| formula | symmetry | functional | remark | result | expt. |
|---|---|---|---|---|---|
| InK2H5 | P4/mmm | r²SCAN | - | E_form -0.12 eV per atom | - |
| AuCs4I2Cl | P-1 | DD-r2SCANH | - | calculated energy gap 5.15 eV | - |
| Ir2Si | P-62m | r²SCAN | - | density 16.34 g/cc; average nearest-neighbor distance ⟨dNN⟩ 2.360 Å; unit-cell parameter a 6.190 Å; c lattice constant 3.791 Å; average distance from the Ir site to its first coordination shell 2.663 Å | Ir2Si (Pnma): density 17.066 g/cm³ (X-ray) |
| Al6CoRu4Fe | Amm2 | GGA-PBEsol | not the ground state | unit-cell parameter a 5.889 Å; cell parameter along the b axis 4.156 Å; c lattice constant 12.46 Å; density 7.412 g/cc; average nearest-neighbor distance ⟨dNN⟩ 2.517 Å | - |